| formula | symmetry | case | method | remark | substitution energy [eV] |
|---|---|---|---|---|---|
| triclinic BaAg2SnS3Se | No. 1 | Mn_Ag defect (site 2 of 2), 1 out of 8 | r2SCAN+rVV10 | doubtful: it includes the strain energy of another functional's geometry | -0.3 |
| tetragonal NaGaTe2 | No. 122 | I_Te defect, 1 out of 16 | r2SCAN meta-GGA | - | 0.7 |
| hexagonal YCu2Al3 | No. 191 | Zn_Al defect, 1 out of 18 | r2SCAN+SOC | doubtful: it includes the strain energy of another functional's geometry | 0.0 |
| Ca2Pt6Si3 | P31m | As substituting for Si, 1 in 9 | HSE06 hybrid DFT | - | 0.5 |